DFT results

Task: estimate the r²SCAN+rVV10 shifted to the HSE06 gap result for Br₉CeCs₃Na₂ [P3̄m1].
Answer: refractive index perpendicular to the c axis at 589 nm 1.97 and nc(589 nm) 2.16

Q: What does r²SCAN+U shifted to the HSE06 gap give for F₅SbV [C2/c]?
A: The real part of the refractive index for E ∥ b at 589 nm is 1.65, the principal index of refraction at λ = 589 nm with vibration direction 12° from c is 1.68 and the 589 nm refractive index along an indicatrix axis inclined at 32° to a is 1.80.

Task: estimate the r²SCAN+rVV10 shifted to the HSE06 gap result for C₁₁H₁₆Cl₂CuN₄ [P1̄].
Answer: principal index of refraction at λ = 589 nm with vibration direction 38° from c 1.64, refractive index at 589 nm in a direction 46° from the b axis 1.80 and 589 nm refractive index along an indicatrix axis inclined at 13° to a 1.82

Task: estimate the r²SCAN shifted to the HSE06 gap + spin-orbit coupling result for Bi₆MgO₂₀P₄ [P1̄].
Answer: 589 nm refractive index along an indicatrix axis inclined at 33° to a 2.08, refractive index at 589 nm in a direction 49° from the b axis 2.13 and principal index of refraction at λ = 589 nm with vibration direction 18° from c 2.14

Q: What does r²SCAN shifted to the HSE06 gap give for KFeP2S7 [C2]?
A: The 589 nm index of refraction with vibration direction nearly normal to (001) is 2.30, the real part of the refractive index for E ∥ b at 589 nm is 2.59 and the 589 nm refractive index along an indicatrix axis inclined at 7° to a is 2.71.

Q: What does r²SCAN+rVV10 shifted to the HSE06 gap give for C4H8CdF4MoN2O4 [P3221]?
A: The refractive index perpendicular to the c axis at 589 nm is 1.75 and the nc(589 nm) is 1.71.

Q: What does r²SCAN+rVV10 shifted to the HSE06 gap give for AcK₂ScTe₄ [P2/m]?
A: The n(589 nm, E ⊥ ab) is 2.61, the real part of the refractive index for E ∥ b at 589 nm is 3.00 and the index of refraction for a-polarized light (589 nm) is 3.02.

Task: estimate the r²SCAN+rVV10 shifted to the HSE06 gap result for BaSrZnAs2 [Cmc21].
Answer: index of refraction for a-polarized light (589 nm) 3.70, real part of the refractive index for E ∥ b at 589 nm 3.57 and nc(589 nm) 3.55

Task: estimate the r²SCAN+rVV10 shifted to the HSE06 gap result for S2ICl [P-1].
Answer: 589 nm refractive index along an indicatrix axis inclined at 43° to a 2.47, principal index of refraction at λ = 589 nm with vibration direction 17° from c 2.68 and refractive index at 589 nm in a direction 42° from the b axis 3.03

Q: What does r²SCAN+rVV10 shifted to the HSE06 gap give for C₆H₁₀EuN₃O₁₁P₂ [C2/c]?
A: The refractive index at 589 nm in a direction 8° from the b axis is 1.61, the principal index of refraction at λ = 589 nm with vibration direction 15° from c is 1.62 and the 589 nm refractive index along an indicatrix axis inclined at 33° to a is 1.70.

Task: estimate the r²SCAN shifted to the HSE06 gap result for IrLi₄O₆Zr [C2].
Answer: refractive index at 589 nm in a direction 9° from the b axis 2.13, principal index of refraction at λ = 589 nm with vibration direction 53° from c 2.14 and 589 nm refractive index along an indicatrix axis inclined at 35° to a 2.38

Q: What does r²SCAN+rVV10 shifted to the HSE06 gap give for ReO2Cl3 [Pnnm]?
A: The index of refraction for a-polarized light (589 nm) is 2.47, the real part of the refractive index for E ∥ b at 589 nm is 2.19 and the nc(589 nm) is 2.26.

Task: estimate the r²SCAN+rVV10 shifted to the HSE06 gap result for C₃H₉Li₂NO₇S [P1̄].
Answer: refractive index at 589 nm in a direction 52° from the b axis 1.51, principal index of refraction at λ = 589 nm with vibration direction 34° from c 1.56 and 589 nm refractive index along an indicatrix axis inclined at 19° to a 1.59

Task: estimate the r²SCAN shifted to the HSE06 gap result for Ag₃AuF₆ [P2₁/c].
Answer: principal index of refraction at λ = 589 nm with vibration direction 28° from c 2.17, 589 nm refractive index along an indicatrix axis inclined at 52° to a 2.41 and real part of the refractive index for E ∥ b at 589 nm 2.45

Q: What does r²SCAN+U+rVV10 shifted to the HSE06 gap give for Cl₄CoTl₂ [P2₁/m]?
A: The real part of the refractive index for E ∥ b at 589 nm is 1.97, the refractive index at 589 nm nearly parallel to a* is 2.00 and the principal index of refraction at λ = 589 nm with vibration direction 3° from c is 2.03.

Q: What does r²SCAN+rVV10 shifted to the HSE06 gap give for C₃H₆ClN₃O₄ [Cmc2₁]?
A: The index of refraction for a-polarized light (589 nm) is 1.75, the real part of the refractive index for E ∥ b at 589 nm is 1.76 and the nc(589 nm) is 1.68.

Task: estimate the r²SCAN shifted to the HSE06 gap + spin-orbit coupling result for BiI₅Sr₄ [C2/m].
Answer: real part of the refractive index for E ∥ b at 589 nm 2.29, principal index of refraction at λ = 589 nm with vibration direction 37° from c 2.29 and 589 nm refractive index along an indicatrix axis inclined at 21° to a 2.33

Task: estimate the r²SCAN+rVV10 shifted to the HSE06 gap result for CaSnTe2 [P4/mmm].
Answer: refractive index perpendicular to the c axis at 589 nm 3.57 and nc(589 nm) 2.82

Q: What does r²SCAN shifted to the HSE06 gap give for AgCuF₆Sc [C2/c]?
A: The principal index of refraction at λ = 589 nm with vibration direction 44° from c is 1.51, the real part of the refractive index for E ∥ b at 589 nm is 1.60 and the 589 nm refractive index along an indicatrix axis inclined at 46° to a is 1.62.

Task: estimate the r²SCAN+U shifted to the HSE06 gap result for LaCoAsO6 [C2].
Answer: principal index of refraction at λ = 589 nm with vibration direction 21° from c 2.18, 589 nm refractive index along an indicatrix axis inclined at 22° to a 2.35 and real part of the refractive index for E ∥ b at 589 nm 2.39

Task: estimate the r²SCAN shifted to the HSE06 gap result for F₄RbY [Cmcm].
Answer: index of refraction for a-polarized light (589 nm) 1.40, real part of the refractive index for E ∥ b at 589 nm 1.42 and nc(589 nm) 1.40

Q: What does r²SCAN+rVV10 shifted to the HSE06 gap give for LaNa₂ScTe₄ [P2/m]?
A: The n(589 nm, E ⊥ ab) is 2.89, the real part of the refractive index for E ∥ b at 589 nm is 3.35 and the index of refraction for a-polarized light (589 nm) is 3.37.

Task: estimate the r²SCAN+rVV10 shifted to the HSE06 gap result for C₁₅H₁₂ClFN₂O₅ [P1̄].
Answer: 589 nm refractive index along an indicatrix axis inclined at 36° to a 1.59, refractive index at 589 nm in a direction 25° from the b axis 1.91 and principal index of refraction at λ = 589 nm with vibration direction 48° from c 2.08

Q: What does r²SCAN+rVV10 shifted to the HSE06 gap give for Ba₂GeSe₂Te₂ [P2₁/m]?
A: The real part of the refractive index for E ∥ b at 589 nm is 2.71, the refractive index at 589 nm nearly parallel to a* is 2.85 and the principal index of refraction at λ = 589 nm with vibration direction 5° from c is 3.18.

Task: estimate the r²SCAN shifted to the HSE06 gap result for Ac₃Mg₂O₉Ta [P3̄m1].
Answer: refractive index perpendicular to the c axis at 589 nm 2.08 and nc(589 nm) 2.10

Q: What does r²SCAN+U shifted to the HSE06 gap give for CoF₆Fr₃ [P1̄]?
A: The principal index of refraction at λ = 589 nm with vibration direction 53° from c is 1.59, the refractive index at 589 nm in a direction 35° from the b axis is 1.60 and the principal index of refraction at λ = 589 nm with vibration direction 38° from c is 1.61.

Q: What does r²SCAN+rVV10 shifted to the HSE06 gap give for AlSe [C2/m]?
A: The 589 nm index of refraction with vibration direction nearly normal to (001) is 2.47, the real part of the refractive index for E ∥ b at 589 nm is 2.59 and the 589 nm refractive index along an indicatrix axis inclined at 3° to a is 2.62.

Task: estimate the r²SCAN shifted to the HSE06 gap result for InLaO₃ [Imma].
Answer: index of refraction for a-polarized light (589 nm) 2.07, real part of the refractive index for E ∥ b at 589 nm 2.06 and nc(589 nm) 2.14

Task: estimate the r²SCAN+rVV10 shifted to the HSE06 gap result for Cl₄F₂PbRb₂ [C2/m].
Answer: principal index of refraction at λ = 589 nm with vibration direction 49° from c 1.68, 589 nm refractive index along an indicatrix axis inclined at 38° to a 1.83 and real part of the refractive index for E ∥ b at 589 nm 1.88

Task: estimate the r²SCAN+U+rVV10 shifted to the HSE06 gap result for CsKMn2Cl6 [C2/c].
Answer: principal index of refraction at λ = 589 nm with vibration direction 11° from c 1.62, real part of the refractive index for E ∥ b at 589 nm 1.64 and 589 nm refractive index along an indicatrix axis inclined at 25° to a 1.64

Q: What does r²SCAN shifted to the HSE06 gap give for AlO₆ScY₂ [P2₁/c]?
A: The 589 nm index of refraction with vibration direction nearly normal to (001) is 1.96, the real part of the refractive index for E ∥ b at 589 nm is 1.99 and the 589 nm refractive index along an indicatrix axis inclined at 6° to a is 2.00.

Q: What does r²SCAN+U shifted to the HSE06 gap give for KLuNiO₃ [Cmcm]?
A: The index of refraction for a-polarized light (589 nm) is 1.91, the real part of the refractive index for E ∥ b at 589 nm is 1.78 and the nc(589 nm) is 1.96.